DFT results

1. Mg2AsBr (R3m, No. 160), neutral arsenic monovacancy (VAs), pure-element reservoirs, 28-atom supercell: PBEsol E_form 2.18 eV
2. CuAl3 (C2/m, No. 12), neutral antisite aluminum on the copper sublattice (AlCu), Cu-rich environment, 48 atoms per supercell: r2SCAN (remark: doubtful) E_form 0.25 eV
3. PtS2 (P-3m1), neutral S vacancy, 27-atom cell, S-rich: optB86b-vdW (remark: doubtful: it includes the strain energy of another functional's geometry) E_form 2.13 eV
4. ordered GaP0.5As0.5 (R3m, No. 160), neutral antisite phosphorus on the arsenic sublattice (PAs) (site 1 of 2), pure-element reservoirs, 32-atom supercell: LDA (remark: doubtful: it includes the strain energy of another functional's geometry) E_form -0.13 eV
5. ordered Hf0.25Ti0.75O2 (Cmmm, No. 65), neutral titanium monovacancy (VTi) (site 2 of 2), pure-element reservoirs, 24-atom supercell: PBEsol E_form 15.54 eV
6. Sc2AlN3 (C2/m, No. 12), neutral nitrogen monovacancy (VN) (site 2 of 4), pure-element reservoirs, 24-atom supercell: PET-MAD-S 1.6 (machine-learned potential) E_form 3.78 eV
7. Cd3Zn3TeS2Se3 (P31m), neutral Te-on-Se antisite, 36-atom cell, from the pure elements: r²SCAN+D3(BJ) (remark: doubtful: it includes the strain energy of another functional's geometry) E_form 0.31 eV
8. CdHg2SeTe2 (P3m1), neutral Te interstitial, 24-atom cell, from the pure elements: PBE (remark: doubtful: it includes the strain energy of another functional's geometry) E_form 1.59 eV
9. ordered InSe0.75S0.25 (P3m1, No. 156), neutral antisite indium on the sulfur sublattice (InS), pure-element reservoirs, 32-atom supercell: r²SCAN+D3(BJ) (remark: doubtful) E_form 3.30 eV
10. K (Fm-3m), neutral K vacancy, 27-atom cell, from the pure elements: PBE+D3(BJ) (remark: doubtful: it includes the strain energy of another functional's geometry) E_form 0.41 eV [observed: K (bcc, Im-3m): vacancy formation energy 0.34 eV]
11. TaMnAl10 (P312, No. 149), neutral aluminum monovacancy (VAl) (site 4 of 5), pure-element reservoirs, 36-atom supercell: SevenNet-0 (machine-learned potential) E_form 0.79 eV
12. Sr2HfTiO6 (I4/m, No. 87), neutral antisite hafnium on the titanium sublattice (HfTi), pure-element reservoirs, 40-atom supercell: PBEsol (remark: doubtful) E_form -0.61 eV
13. wurtzite cadmium telluride (P6_3mc, No. 186), neutral cadmium monovacancy (VCd), Te-rich environment, 36 atoms per supercell: revPBE+D3(BJ) (remark: doubtful: it includes the strain energy of another functional's geometry) E_form 1.75 eV
14. GaAlNP (Pmm2), neutral Ga-on-P antisite, 32-atom cell, from the pure elements: PBEsol E_form 2.27 eV
15. TiPBr (P3m1, No. 156), neutral titanium monovacancy (VTi), pure-element reservoirs, 27-atom supercell: PBE+D2 (remark: doubtful: it includes the strain energy of another functional's geometry) E_form 3.95 eV
16. In2Ga2Se3Te (R3m), neutral Te-on-Se antisite (site 3 of 3), 32-atom cell, from the pure elements: SevenNet-0+D3(BJ) (machine-learned potential) E_form 0.39 eV